- LaY2Sb3 in P-3m1: r²SCAN+rVV10 (remark: metallic, and in good metals electrons carry most of the heat) bulk/shear modulus ratio 1.67, compressional wave velocity 4.32 km/s, shear sound velocity 2.49 km/s, Debye-averaged speed of sound 2.77 km/s, Debye characteristic temperature 262 K, amorphous limit of the lattice thermal conductivity 0.52 W/mK
- Pt<sub>2</sub>SrBa<sub>2</sub> in C2/m, no. 12: r2SCAN meta-GGA heat of formation -0.74 eV/atom
- PuPa<sub>2</sub>Li<sub>3</sub>Se<sub>6</sub> in C2/m, no. 12: r2SCAN meta-GGA average Li Bader charge 0.91 e, average Pa Bader charge 1.90 e, average Pu Bader charge 1.51 e, average Se Bader charge -1.34 e
- NiCa<sub>4</sub>Ba<sub>2</sub> in I4/mmm, no. 139: r2SCAN meta-GGA distance between the nearest calcium and nickel atoms 2.68 Å, distance between the nearest barium and calcium atoms 4.12 Å